DFT results

Calculations on Mg₂CdSe₃ in Cc, #9 with DFT-PBEsol yield a formation energy from the elements of -1.00 eV per atom. With DFT-HSE06, we obtain for NiAl₄Sn in P4/mmm, #123 a softest optical mode frequency at q = 0 (negative if unstable) of 108.0 1/cm.